Simulation summary

formula, symmetry, case, theory, remark, electron work function [eV], experiment
Rh, Fm-3m, "(430) surface, unreconstructed, vicinal to (110)", LDA on rescaled PBEsol geometries, not checked against measurements, 4.9, "Rh (Fm-3m): work function 4.65 eV (mean of literature values, surface cleanliness less certain)"